| Compound | Space group | Functional | Result |
|---|---|---|---|
| monoclinic LiCe$_2$O$_2$S$_2$ | C2/m | r²SCAN | average Bader volume per Li atom 3.3 Å^3; average Bader volume per Ce atom 17.6 Å^3; average Bader volume per O atom 13.0 Å^3; average Bader volume per S atom 27.8 Å^3 |
| monoclinic SrCa$_3$IrO$_6$ | C2 | r²SCAN | average Bader volume per Sr atom 15.7 Å^3; average Bader volume per Ca atom 11.9 Å^3; average Bader volume per Ir atom 11.7 Å^3; average Bader volume per O atom 13.8 Å^3 |
| triclinic C$_{12}$H$_9$Cl$_4$N$_2$O$_2$ | P$\bar{1}$ | r2SCAN+rVV10 | average Bader volume per C atom 8.8 Å^3; average Bader volume per H atom 5.0 Å^3; average Bader volume per O atom 16.0 Å^3; average Bader volume per N atom 14.2 Å^3; average Bader volume per Cl atom 27.7 Å^3 |
| monoclinic CdTaO$_3$F | P2$_1$/m | r²SCAN | average Bader volume per Cd atom 14.8 Å^3; average Bader volume per Ta atom 9.6 Å^3; average Bader volume per O atom 14.9 Å^3; average Bader volume per F atom 13.7 Å^3 |